Computed values

Formula & Space group & Case & Functional & Remark & Result \\
\hline
ZrHfO4 & Pc & Ga–N defect pair (Ga_Hf–N_O), polar orthorhombic phase, Hf and Zr in alternate (001) planes, charge +3, at a 3-fold site of O, C1 symmetry, atom: the defect's N, with 2 O and 1 Ga as neighbours & r²SCAN & further local modes may be missing & on-site IFC along the stiffest principal axis (rest of the lattice fixed) 50.0 eV/Å²; intermediate principal value of the onsite force-constant tensor Φii (all other atoms clamped) 32.7 eV/Å²; on-site force constant along the softest direction (all other atoms fixed) 6.98 eV/Å² \\
amorphous In-Ga-Zn oxide (In:Ga:Zn = 2:1:3) & - & O atom (bonded to 3 In; to 3 In and 1 Zn without the defect; 2.60 Å from the defect) at an O vacancy (charge +2; the missing O was bonded to 3 In and 1 Ga; nearest metals In at 2.2 Å, In at 2.3 Å, In at 2.5 Å, Ga at 2.6 Å and Ga at 3.1 Å) & r²SCAN & not checked against measurements; a learned potential made the glass; without the cell's charged background, about 0.2 eV higher per unit of positive charge; with the core hole its sign may differ & initial-state contribution to the O 1s binding energy shift from the average over O atoms in the defect-free film -0.61 eV; initial-state chemical shift of the O 1s XPS binding energy from the same atom's defect-free value -0.12 eV \\
C-type Y2O3 & - & Al–vacancy defect pair (Al_Y–V_Y), charge -3, on the Y site with 6 O at 2.28 Å and the Y site with 6 O at 2.25 to 2.33 Å, atom: Al with 4 O at 1.77 to 1.87 Å, part of the defect & HSE06 ΔSCF on r²SCAN geometries & such values missed their lab check, which had only other elements & ΔEB(Al 2p) relative to Al_Y (q = 0) -1.15 eV \\
the reaction SiN(CH2CH(CH3)(O))(CH3)2* → dmap* + Si* on Ni(111) & - & dmap: 1-dimethylamino-2-propoxide & harmonic transition-state theory on optB88-vdW//rev-vdW-DF2 & the same calculation in rev-vdW-DF2 missed its lab check on barriers & log10 of the rate constant of the forward reaction in s⁻¹ at 200 °C 11.2; log10 of the rate constant of the forward reaction in s⁻¹ at 300 °C 11.6; log10 of the rate constant of the forward reaction in s⁻¹ at 400 °C 11.9; lg(k_rev/s⁻¹) at 300 °C, site-normalised, unit coverages 8.1 \\
the reaction Al(CH3CH(CH2)CH3)2(N(CH3)2)* → Al(CH3CH(CH2)CH3)2* + N(CH3)2* on Al-terminated D023-ZrAl3(110) & - & - & harmonic transition-state theory on r²SCAN+rVV10//rev-vdW-DF2 & the same calculation in rev-vdW-DF2 missed its lab check on barriers & log10 of the rate constant of the forward reaction in s⁻¹ at 200 °C 8.1; log10 of the rate constant of the forward reaction in s⁻¹ at 300 °C 9.0; log10 of the rate constant of the forward reaction in s⁻¹ at 400 °C 9.6; lg(k_rev/s⁻¹) at 300 °C, site-normalised, unit coverages 4.8; log10 γ at 300 °C, γ = reaction probability per gas-surface collision 0.0 \\
bare TiN(100) modified by 2:1 O-for-N replacement (5.6/nm²) & - & recoil ejection of TiO from the surface, outward-normal kick to the whole TiO group incl. shared ligands, 3 Ti-N, 2 Ti-O and 1 O-Ti bonds to the surface, Ti 1.77 Å below the highest atom, 0.71 nm² cell, 0 K, one trajectory, 13.95 eV recoil & r²SCAN molecular dynamics & - & kinetic energy of the TiO centre-of-mass motion normal to the surface after 75.96 fs 4.09 eV; kinetic energy of the TiO centre-of-mass motion normal to the surface after 91.12 fs 3.54 eV; kinetic energy of the TiO centre-of-mass motion normal to the surface after 107.36 fs 3.07 eV; kinetic energy of the TiO centre-of-mass motion normal to the surface after 123.4 fs 2.70 eV; kinetic energy of the TiO centre-of-mass motion normal to the surface after 142.74 fs 2.38 eV; kinetic energy of the TiO centre-of-mass motion normal to the surface after 161.24 fs 2.25 eV \\
Si0.5Ge0.5(100) with OH on the Si atom and H on the Ge atom of every dimer, alternating sides along the row & - & band of the antisymmetric deformation of CH3 bonded to Si (6 modes per cell) at the reacting site after the step O-H* + SiMe3(NMe2) → O-SiMe3* + HNMe2, 1.2 nm² supercell & r²SCAN+rVV10 & not checked against measurements; one random arrangement of the alloy; the product may have lower forms & absolute IR intensity A per cell (E-field perpendicular to the surface) 11 km/mol \\
splitting of SiF3CH3* into CH3* and SiF3* on the Mo5Si3(110) surface with silicon as the outermost layer & - & - & optB88-vdW//rev-vdW-DF2 & the same calculation in rev-vdW-DF2 missed its lab check & forward barrier Ea,fwd, referenced to the adsorbed reactant 1.89 eV; ETS relative to the gas-phase reactant 1.49 eV \\
amorphous HfO2 with an OH coverage of 6.7 nm⁻² & - & etch step *Hf + *OH + HF(g) + NH3(g) → *Hf-F + H2O(g) + NH3(g) (HF turning OH into H2O, with NH3 as the proton's relay), surface unit cell of 1.19 nm² & r²SCAN+rVV10 & one patch of a glass that a learned potential made & zero-point correction to the joint adsorption energy of both molecules before they react 0.17 eV; ZPE(separated products) − ZPE(separated reactants) 0.02 eV \\
tetragonal (P42/nmc) ZrO2 with Ge on 3.12% of the cation sites and Ce on 3.12% of the cation sites & - & stress-free, one quasi-random Zr30GeCeO64 cell & r²SCAN & the same calculation in r2SCAN+rVV10 missed its lab check & average clamped static dielectric constant 47.5; smallest principal component of the clamped static dielectric tensor 19.5; intermediate principal low-frequency dielectric constant at constant strain, ionic plus electronic 61.3; ε_max^S (static, largest principal value) 61.8 \\
β-Ga2O3 & - & substitutional Ca on the Ga site, 6-fold O-coordinated Ga site, mean distance 2.00 Å, total magnetic moment 2 μB for q = +1 and 1 μB for q = 0, metastable configuration for q = 0 & DD-r²SCAN & such values missed their lab check & Franck–Condon relaxation energy in charge state +1 after a vertical transition from charge state 0 1.20 eV; dimensionless Huang–Rhys coupling constant S for the defect relaxing in charge state +1 from its charge 0 geometry 33; ħΩ (charge +1, +1/0 configuration coordinate) 31 meV; Franck–Condon relaxation energy in charge state 0 after a vertical transition from charge state +1 1.42 eV; dimensionless Huang–Rhys coupling constant S for the defect relaxing in charge state 0 from its charge +1 geometry 35; ħΩ (charge 0, +1/0 configuration coordinate) 36 meV \\
V_PH complex close to the Al2O3/InP(001) (In-terminated) interface & - & 2.0 Å into the InP from interface 1, its upper cation-terminated (001) face against Al2O3 & r²SCAN & one site in one model; includes a wider rearrangement of the stack; not checked against measurements & passivation reaction energy relative to H2 molecules, with the Fermi level at InP midgap (negative if exothermic) 0.15 eV \\
tetragonal (P42/nmc) Hf0.5Zr0.5O2 with Ti on 12.5% of the cation sites & - & clamped to the polar phase's (111) plane at -2% biaxial strain, in its own lowest orientation, one quasi-random Hf14Zr14Ti4O64 cell & r²SCAN & the same calculation in r2SCAN+rVV10 missed its lab check; the tetragonal cell is distorted, and is tetragonal only on average & energy referenced to the polar Pca21 film -0.8 meV per formula unit \\
H-covered AlN(0001) & - & reaction Ga(C2H5)3(g) + H* → Ga(C2H5)2* + C2H6(g) (exchange with a surface group; the molecule's C atom bonds to the surface group's H atom, and the rest of the molecule stays on the surface) at a surface Al atom, H on three top atoms in four, 1.00 nm² cell & transition-state theory on RPBE//r²SCAN+rVV10 & not checked against measurements; a higher saddle may lie on the way; a lower path may exist; the saddle covers only a later part of the step & log10 of the rate constant in s⁻¹ from an intermediate at 1100 °C 6.3; log10 of the rate constant in s⁻¹ from an intermediate at 1350 °C 7.5; log10 of the rate constant in s⁻¹ from an intermediate at 1600 °C 8.3 \\
Pd at an Ta site in a-Ru37Ta37N26 & - & mean of the per-site values & PBEsol on r²SCAN geometries & not checked against measurements; a learned potential made the glass; some hops differ from the host atom's; only 1 site gave a value; sites were chosen for an easy hop of the host's atom & binding energy of the solute–V_Ta pair at neighbouring sites (positive = bound) -0.43 eV; vacancy-hop activation energy relative to Ta self-diffusion (migration barrier difference minus binding energy) -0.18 eV \\
NiSi & Pnma & I interstitial, non-ground-state site, I on an Si site plus one Si antisite on the Ni sublattice, CN 5 Ni / 4 Si, host Ni displaced, d = 0.26 Å to nearest ideal Si site & r²SCAN+rVV10 on rescaled r²SCAN geometries & not checked against measurements; the lowest interstitial has a host atom off its site, which may take a high barrier to reach; the small cell strains the interstitial, raising its energy & energy relative to r2SCAN's most stable site (I next to 5 Ni and 3 Si, one Si atom moved onto a site of Ni, host Ni displaced off the lattice sites), without zero-point energy 0.11 eV \\
diamond(100)-(2×1), with one H on each dimer atom, after replacing 11.9 H per nm² by Cl & - & removal of one surface atom as CCl4(g), surface unit cell of 1.01 nm² & r²SCAN+rVV10 & not checked against measurements; an upper bound & ΔE_removal at the most favorable site found, with any ligands drawn from the surface 3.16 eV \\
Ni(tmeda)Cl2 + O → Ni(CH3N(CH2)CH2CH2N(CH3)CH3)Cl2 + OH in the gas phase & - & tmeda: tetramethylethylenediamine & ωB97X-D3(BJ) & - & r(O–H) for the bond formed in the second product 0.98 Å; Mayer bond order (MBO) of the newly formed O–H bond in the second product 0.99; Hirshfeld partial charge q(O) in the second product -0.17 e \\
amorphous In-Zn-O with In:Zn = 1:3 & - & Zn atom (bonded to 4 O at 1.95 to 2.18 Å), defect-free quenched configuration #5 & HSE06 on r²SCAN geometries & such values missed their lab check; a learned potential made the glass & ⁶⁷Zn quadrupolar coupling constant C_Q -25.5 MHz \\
the reaction HfF4(g) + 3 SiCl4(g) + 6 H2(g) → HfSi(s) + 2 SiF2(g) + 12 HCl(g) & - & - & r²SCAN+rVV10//rev-vdW-DF2 & this method missed its lab check, putting depositions too far uphill & reaction energy without zero-point or thermal corrections 12.92 eV; free energy change of the reaction at 200 °C, 1 bar of each gas 9.64 eV; free energy change of the reaction at 300 °C, 1 bar of each gas 8.96 eV; free energy change of the reaction at 400 °C, 1 bar of each gas 8.29 eV \\
silanol-terminated SiO2 (α-cristobalite, (101) face) with 4.9 single ≡Si–OH sites per nm² & - & N atom (in C7H12NOZr; bonded to 2 C and Zr) of the adsorbed product of the step O-Zr(C5H5)(NMe2)2* + H2O → O-Zr(C5H5)(NMe2)(OH)* + HNMe2 (earlier: ZrCp(NMe2)3 binds at O-H and loses NMe2 as HNMe2), coverage 0.61 × 10¹⁴ cm⁻² & PBEsol ΔSCF on r²SCAN+rVV10 geometries & not checked against measurements; the product may have lower forms & nitrogen 1s core-level binding-energy shift relative to gas-phase CpZr(NMe2)3 N bonded to 2 C and Zr, averaged over 3 atoms 0.63 eV \\
VN & P-6m2 & Be migration by the vacancy mechanism, on V's site, paired with a vacancy of V & RPBE on r²SCAN geometries & not checked against measurements; a structure wasn't relaxed in its final electronic state & solute–vacancy binding energy (positive = attractive) 1.17 eV \\
cleavage of the Si–Br bond in the Si(SiH3)3–Br cluster model of halogen-etched silicon by HF2⁻ in aqueous solution & - & cluster-continuum, 1 added explicit waters, etchant at 1 M, addition–elimination via an adduct & ωB97M-V/C-PCM//B3LYP-D4 & this method missed its lab check; the change with temperature is unreliable; rough, as its top isn't a saddle; with so few waters the barrier may be far off & lg(k/s⁻¹) per bond from Eyring theory at 80 °C and c(etchant) = 1 mol/L 6.9 \\
aqueous conversion of [Ce(H2PO4)3(H2O)6] (tricapped trigonal prismatic, doublet, ligand bound by 3 phosphoryl O, protonated at phosphoryl O ×6) to [Ce(H2PO4)3(H2O)5] (square antiprismatic, doublet, ligand bound by 3 phosphoryl O, protonated at phosphoryl O ×6) & - & balanced by liquid water; ligand, in any protonation state: phosphate & PBE0-D3(BJ)/SMD//B3LYP-D4 with no outer waters & not checked against measurements & ΔG° at 25 °C 7.3 kJ mol⁻¹ \\